First-principles data

Q: What does ωB97M-V//ωB97X-D3(BJ) give for the gas-phase dissociation InMe2(OSiMe3)⁻ → InMe(OSiMe3) + CH3⁻ (remark: not checked against measurements)?
A: The 0 K dissociation energy is 3.32 eV.

Q: What does ωB97M-V//ωB97X-D3(BJ) give for the gas-phase dissociation SnMe(OMe)2⁺ → SnMe(OMe)⁺ + OCH3 (remark: not checked against measurements)?
A: The 0 K dissociation energy is 2.84 eV.

Q: What does ωB97M-V//ωB97X-D3(BJ) give for gas-phase fragmentation of the GeCl2(OH)⁻ anion to GeCl(OH)⁻ and atomic chlorine (remark: not checked against measurements)?
A: The 0 K dissociation energy is 4.59 eV.

Task: estimate the ωB97M-V//ωB97X-D3(BJ) result for gas-phase fragmentation of the NbO2(OH)⁻ anion to NbO(OH)⁻ and atomic oxygen (remark: not checked against measurements; a ground state's spin is unsure).
Answer: 0 K dissociation energy 7.61 eV

Q: What does ωB97M-V//ωB97X-D3(BJ) give for the gas-phase dissociation AlMe(hfac)⁻ → Al(hfac)⁻ + CH3 (hfac: hexafluoroacetylacetonato) (remark: not checked against measurements; a ground state's spin is unsure)?
A: The 0 K dissociation energy is 2.21 eV.

Q: What does ωB97M-V//ωB97X-D3(BJ) give for SbOBr2⁻(g) → SbBr2(g) + O⁻(g) (remark: not checked against measurements)?
A: The 0 K dissociation energy is 5.49 eV.

Q: What does ωB97M-V//ωB97X-D3(BJ) give for the gas-phase dissociation Ru(cod)(CO)3⁺ → Ru(CO)3⁺ + cod (cod: 1,5-cyclooctadiene) (remark: not checked against measurements; far from the other functionals)?
A: The 0 K dissociation energy is 3.06 eV.

Task: estimate the ωB97M-V//ωB97X-D3(BJ) result for CH2SiH3⁻(g) → SiH2CH2(g) + H⁻(g) (parent molecule: silylmethyl radical) (remark: not checked against measurements).
Answer: 0 K dissociation energy 2.64 eV

Q: What does ωB97M-V//ωB97X-D3(BJ) give for the gas-phase dissociation Rh(hfac)(C2H4)2⁺ → Rh(C2H4)2⁺ + hfac (hfac: hexafluoroacetylacetonato) (remark: not checked against measurements; a ground state's spin is unsure)?
A: The 0 K dissociation energy is 3.17 eV.

Q: What does ωB97M-V//ωB97X-D3(BJ) give for the gas-phase dissociation LaF3⁺ → LaF2 + F⁺ (remark: not checked against measurements)?
A: The 0 K dissociation energy is 12.49 eV.

Task: estimate the ωB97M-V//ωB97X-D3(BJ) result for the dissociation of Rh(CO)2(NO)⁺ into Rh(CO)(NO) and CO⁺ in the gas phase (remark: not checked against measurements; unsure, as CCSD(T) disagrees).
Answer: 0 K dissociation energy 7.37 eV

Q: What does ωB97M-V//ωB97X-D3(BJ) give for the gas-phase dissociation CoS⁺ → Co + S⁺ (remark: not checked against measurements; the double hybrid and the other functionals disagree)?
A: The 0 K dissociation energy is 5.67 eV.

Q: What does ωB97M-V//ωB97X-D3(BJ) give for VO2F⁻(g) → VOF(g) + O⁻(g) (remark: not checked against measurements; unsure, as CCSD(T) disagrees)?
A: The 0 K dissociation energy is 6.59 eV.

Task: estimate the ωB97M-V//ωB97X-D3(BJ) result for the unimolecular decomposition of CF⁻ to C and F⁻ in vacuum (remark: not checked against measurements).
Answer: 0 K dissociation energy 2.86 eV

Q: What does ωB97M-V//ωB97X-D3(BJ) give for gas-phase elimination of atomic iodine from SiClBrI⁺ yielding SiClBr⁺ (remark: not checked against measurements)?
A: The 0 K dissociation energy is 3.18 eV.

Task: estimate the ωB97M-V//ωB97X-D3(BJ) result for gas-phase fragmentation of the InHCl2⁻ anion to InCl2⁻ and atomic hydrogen (remark: not checked against measurements).
Answer: 0 K dissociation energy 1.29 eV

Task: estimate the ωB97M-V//ωB97X-D3(BJ) result for the gas-phase dissociation MoCp2F⁺ → MoCp2⁺ + F (remark: not checked against measurements).
Answer: 0 K dissociation energy 4.25 eV

Task: estimate the ωB97M-V//ωB97X-D3(BJ) result for gas-phase fragmentation of the AlI3⁻ anion to AlI2⁻ and atomic iodine (remark: not checked against measurements).
Answer: 0 K dissociation energy 2.25 eV

Task: estimate the ωB97M-V//ωB97X-D3(BJ) result for the gas-phase dissociation RuFCl⁺ → RuF + Cl⁺ (remark: not checked against measurements).
Answer: 0 K dissociation energy 6.99 eV

Q: What does ωB97M-V//ωB97X-D3(BJ) give for the gas-phase dissociation LaCp⁺ → La + Cp⁺ (remark: not checked against measurements; an atom's spin-orbit lowering may be too small)?
A: The 0 K dissociation energy is 7.64 eV.

Q: What does ωB97M-V//ωB97X-D3(BJ) give for the dissociation of (CF3CO)2O⁺ into CF3C(O)OCO and CF3⁺ in the gas phase (parent molecule: trifluoroacetic anhydride) (remark: not checked against measurements)?
A: The 0 K dissociation energy is 1.58 eV.

Task: estimate the ωB97M-V//ωB97X-D3(BJ) result for the gas-phase dissociation SiMe2(OSiMe3)⁻ → SiMe(OSiMe3) + CH3⁻ (remark: not checked against measurements).
Answer: 0 K dissociation energy 3.27 eV

Q: What does ωB97M-V//ωB97X-D3(BJ) give for the gas-phase dissociation GaMe2(OAc)⁺ → GaMe(OAc) + CH3⁺ (remark: not checked against measurements)?
A: The 0 K dissociation energy is 4.10 eV.

Task: estimate the ωB97M-V//ωB97X-D3(BJ) result for the gas-phase dissociation W(OH)4⁻ → W(OH)3⁻ + OH (remark: not checked against measurements).
Answer: 0 K dissociation energy 4.41 eV

Task: estimate the ωB97M-V//ωB97X-D3(BJ) result for the dissociation of RuI(CO)3⁺ into RuI(CO)2 and CO⁺ in the gas phase (remark: not checked against measurements).
Answer: 0 K dissociation energy 7.56 eV

Q: What does ωB97M-V//ωB97X-D3(BJ) give for the gas-phase dissociation Zn(OH)(hfac)⁺ → Zn(OH) + hfac⁺ (rearranged) (hfac: hexafluoroacetylacetonato) (remark: not checked against measurements)?
A: The 0 K dissociation energy is 4.41 eV.

Q: What does ωB97M-V//ωB97X-D3(BJ) give for the gas-phase dissociation Ge(NCO)4⁻ → Ge(NCO)3 + NCO⁻ (remark: not checked against measurements)?
A: The 0 K dissociation energy is 2.26 eV.

Task: estimate the ωB97M-V//ωB97X-D3(BJ) result for the gas-phase dissociation CoF2(NH2)⁺ → CoF2⁺ + NH2 (remark: not checked against measurements; a ground state's spin is unsure).
Answer: 0 K dissociation energy 2.65 eV

Q: What does ωB97M-V//ωB97X-D3(BJ) give for the gas-phase dissociation In(C5Me5)Me2⁺ → In(C5Me5)Me + CH3⁺ (remark: not checked against measurements)?
A: The 0 K dissociation energy is 5.72 eV.

Q: What does ωB97M-V//ωB97X-D3(BJ) give for the gas-phase dissociation SiO(OH)2⁺ → SiO(OH) + OH⁺ (remark: not checked against measurements)?
A: The 0 K dissociation energy is 8.03 eV.

Task: estimate the ωB97M-V//ωB97X-D3(BJ) result for the gas-phase dissociation CoCl2(NMe3)⁺ (in loosely held pieces) → CoCl(NMe3) + Cl⁺ (remark: not checked against measurements; a ground state's spin is unsure).
Answer: 0 K dissociation energy 7.93 eV

Task: estimate the ωB97M-V//ωB97X-D3(BJ) result for the gas-phase dissociation MoCl5(NMe3)⁺ (in loosely held pieces) → MoCl4(NMe3) + Cl⁺ (remark: not checked against measurements).
Answer: 0 K dissociation energy 6.18 eV